Calculations on Hg<sub>2</sub>Cs<sub>2</sub>Sb<sub>2</sub>Se<sub>3</sub>S<sub>3</sub> in Cm with PET-OMat-S (machine-learned potential) (remark: doubtful: the cell and its end members may not have kept one structure) yield an excess enthalpy over a mechanical mixture of Cmc21 CsHgSbSe<sub>3</sub> and Cmc21 CsHgSbS<sub>3</sub> of 12.48 meV per atom.